DFT results

We ran DFT (r2SCAN) on the lutetium nickel silicide LuNiSi₃ [Cmmm, orthorhombic] and found that its spin polarisation of the current, negative for the minority spin is 0.0 %, its lowest plasma frequency of any direction is 2.73 eV, its highest plasma frequency of any direction is 5.16 eV, its resistivity times mean free path is 19.5 10⁻¹⁶ Ω m², its resistivity times mean free path, along the best axis is 14.8 10⁻¹⁶ Ω m² and its resistivity times mean free path, along the worst axis is 47.0 10⁻¹⁶ Ω m².